First-principles data

Task: estimate the vdW-DF2 result for the (010) surface of CuVO3 (space group Cm) (7.8 Å film).
Answer: IP 5.38 eV

Q: What does HSE06 hybrid DFT give for a (101̄0)-cut slab of Ca₃PtAl₃Sn₂ (ca. 12 Å thick, in the ordered crystal's own setting, outermost Ca sites occupied by Mg) (remark: doubtful)?
A: The electron work function is 4.29 eV.